With r²SCAN+rVV10, we obtain for a C atom (in a molecule with no bond to the surface; bonded to 3 H and C) of intact adsorbed HexSH on hydroxylated α-Al2O3(0001), with 15.3 bridging OH per nm² (coverage 0.73 per nm²) a shortest bond length C-H of 1.09 Å, a longest bond length C-H of 1.10 Å, a bond length C-C of 1.52 Å and a height above the adsorbate-free surface's top heavy atom of 3.1 Å. With r²SCAN+rVV10, we obtain for a C atom (bonded to 3 H and C; C-C 1.50 Å) of intact adsorbed acetylacetone (enol) on aminated monoclinic HfO2(001), with 3.8 bridging NH2 and 3.8 bridging OH per nm² (coverage 0.95 per nm²) (remark: the surface is metastable, as it has a lower form; at best metastable, as a reacted form is lower) a shortest bond length C-H of 1.09 Å, a longest bond length C-H of 1.10 Å and a height above the adsorbate-free surface's top heavy atom of 2.1 Å. With r²SCAN+rVV10, we obtain for a C atom (in C3H9Si; bonded to 3 H and Si; C-Si 1.87 Å; one of 2 alike) of reacted SiMe3Cl (split into C3H9Si (on O) and Cl (on Y)) on hydroxylated bixbyite Y₂O₃(111) substrate with 3.1 × 10¹⁴ bridging OH groups/cm² (coverage 0.52 per nm²) (remark: other products may be lower) a shortest bond length C-H of 1.09 Å, a longest bond length C-H of 1.10 Å and a height above the adsorbate-free surface's top heavy atom of 2.3 Å. Calculations on a C atom (bonded to 3 H and N; C-N 1.48 Å; one of 2 alike) of intact adsorbed Hf(NEtMe)4 on amorphous InGaZnO4 with 6.9 OH per nm² (coverage 0.43 per nm²) with r²SCAN+rVV10 (remark: one small patch, and a learned potential made the glass; the surface is metastable, as it has a lower form; at best metastable, as a reacted form is lower) yield a shortest bond length C-H of 1.09 Å, a longest bond length C-H of 1.10 Å and a height above the adsorbate-free surface's top heavy atom of 1.5 Å. With r²SCAN+rVV10, we obtain for a C atom (bonded to 3 H and N; one of 6 alike) of intact adsorbed Al(NMe2)3 on Si(100)-(2×1), with one OH and one H on each dimer, and every OH on the same side of the row (coverage 0.85 per nm²) (remark: the surface is metastable, as it has a lower form; at best metastable, as a reacted form is lower) a shortest bond length C-H of 1.09 Å, a longest bond length C-H of 1.10 Å, a bond length C-N of 1.45 Å and a height above the adsorbate-free surface's top heavy atom of 3.4 Å. Calculations on a C atom (bonded to 3 H and C; 2.7 Å above the adsorbate-free surface's top heavy atom) of intact adsorbed AlEt3 on bare GaAs(110) (coverage 0.74 per nm²) with r²SCAN+rVV10 (remark: partly dissociated, with a bond stretched by over 18%) yield a shortest bond length C-H of 1.09 Å, a longest bond length C-H of 1.10 Å and a bond length C-C of 1.53 Å. Calculations on a C atom (bonded to 3 H and C) of intact adsorbed (1,3-cyclohexadiene)(methylcyclopentadienyl)iridium on bare Cu(111) (coverage 0.67 per nm²) with r²SCAN+rVV10 (remark: partly dissociated, with a bond stretched by over 18%) yield a shortest bond length C-H of 1.09 Å, a longest bond length C-H of 1.10 Å, a bond length C-C of 1.49 Å and a height above the adsorbate-free surface's top heavy atom of 3.1 Å.